DFT results

According to DFT-r2SCAN, an O atom (bonded to 1 In, 1 Ga and 2 Zn; 3.40 Å from the defect) at an O vacancy (charge +2; the missing O was bonded to 1 Ga and 2 Zn; nearest metals Ga at 2.0 Å, Ga at 3.0 Å, Zn at 3.0 Å, Zn at 3.0 Å and Ga at 3.1 Å) in a-InGaZnO4 model prepared by cooling at 270 K/ps (remark: such values missed their lab check; a learned potential made the glass; includes a lasting rearrangement of the glass; the sign means little, as η is near 1) has a ¹⁷O quadrupolar coupling constant C_Q of 1.75 MHz and a quadrupolar asymmetry parameter η_Q of 0.91. According to DFT-r2SCAN, an O atom (bonded to 1 In and 3 Zn; 2.85 Å from the defect) at an O vacancy holding one H (charge +1; as H on metal; the missing O was bonded to 1 In and 3 Zn; nearest metals Zn at 1.9 Å, Zn at 2.0 Å, Zn at 2.2 Å, In at 2.4 Å and Zn at 3.0 Å) in a-InZnO (In:Zn = 1:1) (remark: such values missed their lab check; a learned potential made the glass; the sign means little, as η is near 1) has a ¹⁷O quadrupolar coupling constant C_Q of 1.98 MHz and a quadrupolar asymmetry parameter η_Q of 0.90. According to DFT-r2SCAN, an O atom (bonded to 3 In and 1 Zn; 2.60 Å from the defect) at interstitial H (charge -1; as H on metal; nearest metals In at 1.8 Å, In at 2.0 Å, Ga at 2.1 Å, In at 2.6 Å and In at 3.5 Å) in amorphous mixed oxide of indium, gallium and zinc in the atomic proportions 4:2:3 (remark: such values missed their lab check; a learned potential made the glass; usually not the lowest form at this charge) has a ¹⁷O quadrupolar coupling constant C_Q of 2.64 MHz and a quadrupolar asymmetry parameter η_Q of 0.57. According to r²SCAN with semicore states, an O atom (bonded to 1 In and 3 Zn at 1.93 to 2.24 Å) in amorphous mixed oxide of indium, gallium and zinc in the atomic proportions 2:1:1 (pristine structure from quench run 6) (remark: such values missed their lab check; a learned potential made the glass) has a ¹⁷O quadrupolar coupling constant C_Q of 4.34 MHz. According to LAK on r²SCAN geometries, an O atom (bonded to 1 In, 2 Ga and 1 Zn; 3.56 Å from the defect) at interstitial H (charge +1; as a hydroxyl; nearest metals Ga at 2.4 Å, Zn at 2.5 Å, Ga at 3.2 Å, In at 3.3 Å and In at 3.6 Å) in amorphous mixed oxide of indium, gallium and zinc in the atomic proportions 1:1:2 (remark: such values missed their lab check; a learned potential made the glass) has a ¹⁷O quadrupolar coupling constant C_Q of 2.06 MHz. According to HSE06 on r²SCAN geometries, an O atom (bonded to 2 Ga and 1 Zn; 3.53 Å from the defect) at an O vacancy (charge +2; the missing O was bonded to 2 Ga and 1 Zn; nearest metals Ga at 2.3 Å, Zn at 2.7 Å, Ga at 3.2 Å, Ga at 3.4 Å and Zn at 3.5 Å) in amorphous mixed oxide of indium, gallium and zinc in the atomic proportions 1:3:2 (remark: such values missed their lab check; a learned potential made the glass) has a ¹⁷O quadrupolar coupling constant C_Q of 5.39 MHz. According to HSE06 on r²SCAN geometries, an O atom (neighbours In at 2.14 Å (which has 5 O), In at 2.19 Å (6 O), In at 2.23 Å (6 O), In at 2.26 Å (6 O); 2.36 Å from the defect) at an O vacancy (charge +2; the missing O was bonded to 2 In and 1 Ga; nearest metals In at 2.1 Å, Ga at 2.5 Å, In at 2.6 Å, In at 3.2 Å and In at 3.3 Å) in amorphous In-Ga oxide (In:Ga = 1:1) (remark: such values missed their lab check; a learned potential made the glass; includes a lasting rearrangement of the glass) has a ¹⁷O quadrupolar coupling constant C_Q of -2.03 MHz and a quadrupolar asymmetry parameter η_Q of 0.13. According to DFT-r2SCAN, an O atom (bonded to 3 In; 2.82 Å from the defect) at interstitial H (charge -1; as H on metal; nearest metals In at 1.9 Å, In at 2.2 Å, In at 2.5 Å, In at 3.4 Å and In at 3.6 Å) in amorphous mixed oxide of indium, gallium and zinc in the atomic proportions 10:1:1 (remark: such values missed their lab check; a learned potential made the glass; usually not the lowest form at this charge; includes a lasting rearrangement of the glass) has a ¹⁷O quadrupolar coupling constant C_Q of 5.32 MHz and a quadrupolar asymmetry parameter η_Q of 0.19. According to DFT-r2SCAN, an O atom (bonded to 2 In and 1 Ga at 1.86 to 2.13 Å) in amorphous In-Ga-Zn oxide (In:Ga:Zn = 4:1:1) (defect-free, quenched sample 1) (remark: such values missed their lab check; a learned potential made the glass) has a ¹⁷O quadrupolar coupling constant C_Q of 3.37 MHz and a quadrupolar asymmetry parameter η_Q of 0.10. At the LAK on r²SCAN geometries level, an O atom (bonded to 3 In and 1 Ga at 1.91 to 2.34 Å) in a-InGaO (In:Ga = 3:1) (pristine structure from quench run 2) (remark: such values missed their lab check; a learned potential made the glass) shows a ¹⁷O quadrupolar coupling constant C_Q of 2.31 MHz.